[r2SCAN+rVV10//rev-vdW-DF2] MoCl5 adsorbed on Mo(321) precovered with 7.2 CH3 per nm², 1.11 nm² cell (remark: the same calculation in rev-vdW-DF2 missed its lab check on clean surfaces; the layer rearranges into a higher form than its reference, and a lower one may exist; the search may have missed a lower arrangement of the layer): adsorption energy (negative values indicate binding) = -3.15 eV
[rev-vdW-DF2//r2SCAN+rVV10] MeOH adsorbed on GaAs(100)-(2×2), ending in As-S pairs, coverage 0.78 per nm², intact (remark: not checked against measurements): E_ads (negative for stable adsorption) = -0.51 eV
[RPBE-D3//r2SCAN+rVV10] CoCp2 adsorbed on chlorinated monoclinic HfO2(-111), with 2.3 terminal Cl and 6.9 bridging Cl per nm², adsorbed as the whole molecule, 0.76 per square nanometre (remark: not checked against measurements; the gap nearly closes, so it's sensitive to the cell and method): E_ads (negative for stable adsorption) = -0.80 eV
[optB88-vdW//rev-vdW-DF2] CH3 adsorbed on Ru(0001) precovered with 5.9 Cl per nm², 1.02 nm² cell (remark: the same calculation in rev-vdW-DF2 missed its lab check on clean surfaces): adsorption energy (negative values indicate binding) = -2.12 eV, ΔΔE_ads vs. clean surface (positive = weaker binding) = 0.22 eV
[r2SCAN+rVV10//rev-vdW-DF2] RhF6 on the (111) surface of rhodium precovered with 9.9 hydrogen atoms per nm², slab cell with a surface area of 1.01 nm² (remark: the same calculation in rev-vdW-DF2 missed its lab check on clean surfaces; the energy of spin polarization is rev-vdW-DF2's; the slab's lower magnetic state isn't used): adsorption energy (negative values indicate binding) = -4.51 eV, ΔΔE_ads vs. clean surface (positive = weaker binding) = 0.22 eV
[rev-vdW-DF2//r2SCAN+rVV10] N2O on the fluorinated (111) surface of bixbyite In2O3 carrying 3.4 bridging F atoms per nm², adsorbed as the whole molecule, 0.56 per square nanometre (remark: not checked against measurements): E_ads (negative for stable adsorption) = -0.32 eV
[r2SCAN+rVV10//rev-vdW-DF2] SiH3N(CH3)2 adsorbed on Si-terminated IrSi(011) (axes b < a < c) precovered with 3.8 N(CH3)2 per nm², slab cell with a surface area of 1.57 nm² (remark: the same calculation in rev-vdW-DF2 missed its lab check on clean surfaces; the layer rearranges into a higher form than its reference, and a lower one may exist; it may split as it lands): adsorption energy (negative values indicate binding) = -0.78 eV
[RPBE//rev-vdW-DF2] RuCl2(CO)3 adsorbed on Ru/Si-terminated CsCl-type RuSi(110) precovered with 14.4 Si per nm², 0.97 nm² cell (remark: the same calculation in rev-vdW-DF2 missed its lab check on clean surfaces; the surface itself rearranges): adsorption energy (negative values indicate binding) = -1.03 eV, ΔΔE_ads vs. clean surface (positive = weaker binding) = 0.15 eV
[HSE06-D3//r2SCAN+rVV10] HBr adsorbed on GaN(0001) with 3/4 ML Cl (three Cl per four top Ga atoms), adsorbed as the whole molecule, 0.95 per square nanometre (remark: not checked against measurements; the slab has an unscreened polarization field): E_ads (negative for stable adsorption) = -0.24 eV